ScWN3 in R3c, C on N's site / r2SCAN with HSE06 band edges (remark: further charges may be stable) / (3+/−) defect level above the top of the valence band: 1.72 eV / (3+/−) defect level below the bottom of the conduction band: 0.72 eV